When ScAl₃N₄ in Pm3̄m, No. 221 (+3% uniaxial strain along [110]) is calculated with DFT (PBEsol), the mean atomic volume is 9.4 A^3/atom.